First-principles data

## the 180° domain wall on (10-10) in wurtzite Al0.574Zn0.213Hf0.213N, the zigzag inversion boundary IDB*, one random arrangement of 216 sites
PBEsol on r2SCAN+rVV10 geometries results
remark: not checked against measurements
domain wall energy: 186 mJ/m²
mean domain-wall motion barrier (rigid planar wall, one step): 257 mJ/m²

## HZO (Pc), N at an interstitial site (N$_{\mathrm{i}}$), alloy with ordered site occupancies, energetically preferred defect structure taken separately for each charge
DFT-r2SCAN results
remark: not checked against measurements
lowest of the three principal elastic dipole components, charge -1, Fermi level pinned to the VBM (positive = lattice dilation): 3.4 eV
elastic dipole P$_{mid}$ (intermediate eigenvalue, positive for outward expansion of the crystal), charge -1, E$_{F}$ = VBM: 5.2 eV
highest principal component of the elastic dipole tensor, P$_{max}$ (charge state -1, Fermi level at the valence band maximum, positive for expansion of the host): 12.0 eV